Computed values

| Compound | Space group | Case | Functional | Result |
|---|---|---|---|---|
| MgCd2STe2 | Cm, No. 8 | (010) slab, slab thickness = 6.6 Å | PBEsol+D3(BJ) | theoretical bandgap energy 2.08 eV |
| IrCo4Pt | P-3m1, No. 164 | (10-10) slab, slab thickness = 4.5 Å | DFT (PBEsol) | surface energy σ 2.61 J m⁻² |